## SiSe [F-43m]
r²SCAN results
remark: doubtful: it includes the strain energy of another functional's geometry
ΔE_f: 0.52 eV/atom

## HgTe [P42/mnm]
HSE results
computed bandgap energy: 0.00 eV
expt.: HgTe (F-43m): band gap 0.0 eV (300 K)

## YAgSe2 [R-3m]
HSE results
computed minimum vertical band gap: 3.015 eV

## Cd₂Al₂S₂Se₃ [P-3m1, #164], lattice parameters set to Mg₂Al₂S₂Se₃ values
DD-RSH-CAM results
computed minimum vertical band gap: 2.084 eV

## Ti₆RuTeSe [P-62m, #189]
r²SCAN results
computed bandgap energy: 0.00 eV

## CdCo₃V₄O₁₂ [Im-3, #204]
PBEsol+DMFT results
largest screened d-shell local moment in the paramagnetic phase: 2.778 Bohr magnetons
largest instantaneous d-shell moment m_inst: 2.835 Bohr magnetons

## UGe₂ (uranium digermanide) [Cmmm, #65], biaxial ε_∥ = +4.5%, (100) plane
DFT-LDA results
atomic volume: 19.7 A^3/atom

## Mn2MoN [R3m], +2% biaxial strain in the (11-20) plane
HISS results
net magnetic moment μ: 1.47 μB per atom

## Mg2PtPd3 [Cmmm], +2.25% biaxial strain in the (001) plane
r²SCAN results
atomic volume: 15.6 A^3/atom

## ordered Si₂.₅Ge₀.₅C₂ [Imm2, #44], -2% [100] uniaxial strain
GGA-PBEsol results
density of states within about 0.2 eV of the Fermi energy: 0.096 states/eV per atom
E_strain: 4.456 meV per atom
uniaxial stress (tension positive): -6.514 GPa

## C₈H₆N₂S₆ [P2₁/c, #14]
PET-OMat-S+D3(BJ) (machine-learned potential) results
lowest optical phonon frequency at Γ (imaginary shown as negative): 42.79 cm-1

## TiNiAl [P63/mmc], on the lattice of TiPdAl
DFT-LDA results
net magnetic moment μ: 0.00 μB per atom